With PBEsol+U, we obtain for V2MoO8 in Cmm2 (+1.5% uniaxial strain along [100], other dimensions held) a directionally averaged hole effective mass (harmonic mean) of 1.980 mₑ, an elastic strain energy of 2.811 meV per atom and a uniaxial stress (tension positive) of 4.671 GPa.